DFT results

r2SCAN run on (1 0 0)-oriented Ru3VSi2 surface (space group P4/nmm) finished: work function = 4.68 eV
r2SCAN run on (0 0 1)-oriented Ni4Pr3As4 surface (space group Immm), spin-unpolarized finished: work function = 2.49 eV
r2SCAN run on Sc2RhSi2 (space group C2/m), (20-1) surface finished: work function = 3.44 eV
r2SCAN run on (10-11)-oriented Co2CaN2 surface (space group P-3m1) finished: work function = 3.67 eV
r2SCAN run on ScPtAs (space group F-43m), (110) surface finished: work function = 3.83 eV
PBEsol run on (1 0 3)-oriented Fe2SrSi2 surface (space group I4/mmm), spin-unpolarized finished: work function = 3.73 eV
r2SCAN run on (1 0 0)-oriented HgNaAs surface (space group Pnma) finished: work function = 2.79 eV
r²SCAN+rVV10 run on (10-14)-oriented TlPm3Ca3GeN2 surface (space group R-3m) finished: work function = 2.32 eV
r2SCAN run on (1 1 0)-oriented L10 platinum manganese surface finished: work function = 4.48 eV
r2SCAN run on (0001)-oriented PtSe surface (space group R-3m) finished: work function = 5.18 eV
r²SCAN+rVV10 run on PtGeTe (space group Pca21), (010) surface finished: work function = 5.09 eV
r2SCAN run on Rh2S3 (rhodium(III) sulfide) (space group R-3), (0001) surface finished: work function = 5.28 eV
r2SCAN run on (1 1 0)-oriented Mn4VNb surface (space group F-43m) finished: work function = 3.96 eV
r2SCAN run on RuGe2 (space group C2/m), (111) surface finished: work function = 4.69 eV
r2SCAN run on YNi2Al3 (space group P6/mmm), (10-10) surface, no spin finished: work function = 4.30 eV
r2SCAN run on (1 1 0)-oriented GaFe surface (space group P4/mmm) finished: work function = 4.50 eV
r2SCAN run on (3 1 0)-oriented Cu8O11 surface (space group Fdd2) finished: work function = 6.29 eV
r²SCAN+rVV10 run on Mo2MnB2 (space group P4/mbm), (201) surface finished: work function = 4.71 eV
r²SCAN+rVV10 run on CoTe2 (cobalt ditelluride) (space group Pbca), (0 1 0) surface finished: work function = 4.66 eV
r2SCAN run on (0001)-oriented Re10W2C7 surface (space group P-6m2) finished: work function = 5.89 eV
r²SCAN+rVV10 run on (1 1 2)-oriented InPdCoSc surface (space group P4/nmm) finished: work function = 4.18 eV
r2SCAN run on (1 1 0)-oriented AlBe8Mn18Si27 surface (space group P4mm), spin-unpolarized finished: work function = 4.49 eV
r2SCAN run on FeRhAl2 (space group Pmmn), (110) surface finished: work function = 4.79 eV
r2SCAN run on (2 2 1)-oriented Fe3Ta surface (space group Cmcm) finished: work function = 4.75 eV